amorphous HfO2 with 6.7 OH per nm², SiCl4 adsorbed, 1.19 nm² cell by rev-vdW-DF2//r2SCAN+rVV10 (remark: not checked against measurements; one patch of a glass that a learned potential made) -> adsorption energy for molecular (undissociated) adsorption, negative if favourable -1.16 eV
W(110), with half a layer of O in threefold hollows (2×1), MoCl5 adsorbed on a full inhibitor layer of butanethiol (bound by BuSH → C4H9S* + ½ H2; 5.3 per nm²), 1.70 nm² cell by r2SCAN+rVV10 (remark: not checked against measurements; the adsorbed precursor is ionized, so this holds only at about one per cell) -> adsorption energy for molecular (undissociated) adsorption, negative if favourable -1.49 eV
pristine (110) surface of RuO₂, HfCl4 adsorbed on a full inhibitor layer of aniline (bound by aniline → C6H6N* + H*; 1.7 per nm²), less one molecule per cell,, A = 1.18 nm² per cell by optB88-vdW//r2SCAN+rVV10 (remark: not checked against measurements; its electronic state is in doubt; r2SCAN+rVV10's magnetism here may be an artefact) -> adsorption energy for molecular (undissociated) adsorption, negative if favourable -3.40 eV
pristine Cu(100), bis(ethylcyclopentadienyl)ruthenium adsorbed on a full inhibitor layer of aniline (bound by aniline → C6H6N* + ½ H2; 3.9 per nm²), less one molecule per cell,, A = 1.01 nm² per cell by rev-vdW-DF2//r2SCAN+rVV10 (remark: not checked against measurements; crowded by its periodic images) -> adsorption energy for molecular (undissociated) adsorption, negative if favourable -0.79 eV
pristine Ru(0001), tricarbonyl(trimethylenemethane)ruthenium adsorbed on a full inhibitor layer of 1,2-ethanedithiol (bound by ethanedithiol → C2H5S2* + ½ H2; 3.2 per nm²), A = 1.57 nm² per cell by r2SCAN+rVV10 (remark: not checked against measurements) -> adsorption energy for molecular (undissociated) adsorption, negative if favourable -0.48 eV
Si₀.₅Ge₀.₅(100) terminated with OH on the Si atom and H on the Ge atom of every dimer, on alternate sides of the row, HfCl4 adsorbed on a full inhibitor layer of (dimethylamino)trimethylsilane (bound by SiMe3(NMe2) + H* → SiC3H9* + C2H7N; 3.3 per nm²), A = 1.22 nm² per cell by HSE06-D3(BJ)//r2SCAN+rVV10 (remark: not checked against measurements; one random arrangement of the alloy) -> adsorption energy for molecular (undissociated) adsorption, negative if favourable -0.43 eV
hydroxylated monoclinic ZrO2(-111), with 4.5 bridging OH per nm², carrying the product of O-H* + Mo(MeCp)(CO)2(NO) → O-Mo(CO)2(NO)* + MeCpH, H2 adsorbed, 1.33 nm² cell by optB88-vdW//r2SCAN+rVV10 (remark: not checked against measurements; the reference surface relaxed to a lower form) -> adsorption energy for molecular (undissociated) adsorption, negative if favourable -0.09 eV
β-Si3N4(0001) with 6.0 OH and 6.0 NH per nm², carrying the product of O-H* + Ru(EtCp)(dmpd) → O-Ru(EtCp)* + Hdmpd, H2 adsorbed, A = 1.50 nm² per cell by HSE06-D3(BJ)//r2SCAN+rVV10 (remark: not checked against measurements; includes a rearrangement of the surface; the reference surface relaxed to a lower form; the slab has a lower form) -> adsorption energy for molecular (undissociated) adsorption, negative if favourable -0.61 eV